low-density amorphous InGaZnO4 (4.75 g/cm³) with an O vacancy, N = 168 atoms, sample 3 by HISS + transition-state theory with r²SCAN prefactors (remark: a learned potential made the glass; not checked against measurements) → activation energy Ea for diffusion of the defect with charge +2 between 100 and 400 °C 1.66 eV, log10 D0 (cm²/s), q = +2, 100–400 °C -0.9